First-principles data

- ReAu3Cu (C2/c), -2% biaxial strain in the (100) plane: PBEsol (remark: doubtful) strain energy Es 13.50 meV per atom
- TaAg8 (I4/mmm), at 8 GPa: r2SCAN lattice parameter a 10.19 Å, c lattice constant 2.861 Å, mass per unit volume 11.68 g cm⁻³, average nearest-neighbor distance 2.782 Å, minimum first-shell distance around Ag 2.763 Å, maximum distance from Ag to its first-shell neighbors 2.861 Å
- Cs3RbIr2Cl2Br10 (Pmm2), at 8 GPa: BEEF-vdW (remark: doubtful: the smearing may have much effect on the result) spin polarization P close to the Fermi level -25.13 %, largest local spin magnetic moment μ_spin 0.497 μB
- Fe2Co5Ni (No. 139), -2% [001] uniaxial strain: PET-OMat-S (machine-learned potential) mean atomic volume 11 Å^3/atom